4H-silicon carbide (P6<sub>3</sub>mc, no. 186)
functional: r2SCAN
density: 3.22 g/cm³
energy above competing phases: -299 meV/atom
cohesive energy: 6.44 eV/atom
expt.: density 3.2 g/cm³ (4H); SiC (β (cubic), F-43m): cohesive energy 6.34 eV per atom

indium gallium tin oxide InGaSnO<sub>5</sub> (P2/m, no. 10)
functional: r2SCAN
lattice thermal conductivity in its best direction at 300 K by the Boltzmann equation in r2SCAN: 24.30 W/(m K)